Calculated properties

defect chalcopyrite cadmium indium telluride was studied in PBEsol, with HSE06's band energies (remark: not converged), where its hole mobility along c, where the crystal is tetragonal, trigonal or hexagonal equals 91 cm²/(V s).

trigonal hafnium disulfide (HfS₂) (P3̄m1) (carriers: holes) was studied in PBEsol, with HSE06's band energies, where its hole mobility along c, where the crystal is tetragonal, trigonal or hexagonal equals 12 cm²/(V s), its weighted hole mobility, the mobility times the density-of-states mass to the power 3/2 equals 34 cm²/(V s), its momentum relaxation time of holes equals 10 fs, its size of the Seebeck coefficient with 10¹⁸ holes per cm³, by that model equals 480 μV/K and its holes' density-of-states mass on HSE06's bands equals 1.10 mₑ.